Calculated properties

quartz-type GeO2, complex of silicon replacing germanium and silicon replacing germanium (Si(Ge)–Si(Ge)), q = 0, point group C1
functional: RPBE at r2SCAN's lattice
mean Si–O bond length over 4 bonds for the other of the two Si atoms in the defect: 1.642 angstrom
mean separation of one of the defect's two silicon atoms from 4 neighbouring oxygen atoms: 1.641 angstrom

theta-Al2O3, complex of silicon replacing aluminum and gallium replacing aluminum (Si(Al)–Ga(Al)), q = +1, point group C1
functional: PBEsol at r2SCAN's lattice
average Si–O bond length over 4 bonds to the defect Si: 1.654 angstrom

hexagonal La2O3 in P-3m1, Si on La's site next to a vacancy of O, charge +3, at a 4-fold site of O, 6-fold site of O and a 4-fold site of O, C1 symmetry
functional: RPBE at r2SCAN's lattice
average Si–O bond length over 4 bonds to the defect Si: 1.679 angstrom